1. amorphous In-Ga oxide (In:Ga = 2:1), defect-free: r2SCAN with semicore states (remark: such values missed their lab check; a learned potential made the glass) mean size of the quadrupole coupling C_Q of ⁷¹Ga (highest of 8 quenched samples) 21.1 MHz, scatter (1σ) of the mean size of the quadrupole coupling C_Q of ⁷¹Ga (over 8 quenched samples) 1.6 MHz
2. amorphous In-Ga-Zn oxide (In:Ga:Zn = 1:4:1), 48 Ga atoms, defect-free, quenched sample 7: r²SCAN (remark: such values missed their lab check; a learned potential made the glass) mean size of the quadrupole coupling C_Q of ⁷¹Ga (over all) 17.3 MHz, mean size of the quadrupole coupling C_Q of ⁷¹Ga (over the 27 bonded to 4 O) 18.2 MHz, mean size of the quadrupole coupling C_Q of ⁷¹Ga (over the 18 bonded to 5 O) 16.7 MHz, mean size of the quadrupole coupling C_Q of ⁷¹Ga (over the 3 bonded to 6 O) 13.1 MHz
3. amorphous oxide of Ga and Zn in the atomic ratio 1:5, 12 Ga atoms, quenched, defect-free, sample ID 7: r²SCAN (remark: such values missed their lab check; a learned potential made the glass) mean size of the quadrupole coupling C_Q of ⁷¹Ga (over all) 15.4 MHz, mean size of the quadrupole coupling C_Q of ⁷¹Ga (over the 11 bonded to 4 O) 15.5 MHz
4. amorphous In-Ga-Zn-O (In:Ga:Zn = 1:1:4), 12 Ga atoms, quenched, defect-free, sample ID 5: r²SCAN (remark: such values missed their lab check; a learned potential made the glass) mean size of the quadrupole coupling C_Q of ⁷¹Ga (over all) 12.0 MHz
5. amorphous In-Ga-Zn-O (In:Ga:Zn = 3:2:1), 24 Ga atoms, quenched, defect-free, sample ID 6: r²SCAN (remark: such values missed their lab check; a learned potential made the glass) mean size of the quadrupole coupling C_Q of ⁷¹Ga (over all) 15.9 MHz, mean size of the quadrupole coupling C_Q of ⁷¹Ga (over the 18 bonded to 4 O) 15.9 MHz, mean size of the quadrupole coupling C_Q of ⁷¹Ga (over the 5 bonded to 5 O) 14.1 MHz